With DFT-r2SCAN, we obtain for hydrogen trapped by the silicon vacancy in CoSi in P2₁3 (hydrogen with 3 Co in its first coordination shell) a H vibrational energy ħω (lowest of three modes, frozen host lattice) of 127 meV, a ħω_2 of H in the frozen host (ω1 ≤ ω2 ≤ ω3) of 127 meV and an energy of the highest of the three local vibrational modes of H in a frozen host lattice of 135 meV.
Calculations on H migration by the interstitial mechanism in TiTaN2 in I41/amd (at the highest saddle for diffusion in three dimensions, H next to 1 Ti and 1 Ta and 2 N) with DFT-r2SCAN (remark: the real crystal is probably full of vacancies, unlike this ideal one) yield a lower local-mode energy ħω_⊥ of hydrogen transverse to the path (frozen host) of 137 meV and a higher vibrational energy ħω of H perpendicular to the migration path (host atoms fixed) of 318 meV.